Calculated properties

| Crystal | Symmetry | System | Method | Result |
|---|---|---|---|---|
| monoclinic Ti₄W₃IrSi₈ | Pm | at a pressure of 4 GPa | PBEsol | longest distance from Ir to its first shell of neighbours 2.574 Å; change in volume -1.991 % |
| TaIr3O8 | Cmmm | -2.25% uniaxial strain along [001] | PBE | longest distance from Ir to its first shell of neighbours 2.076 Å; mean transverse strain 0.912 % |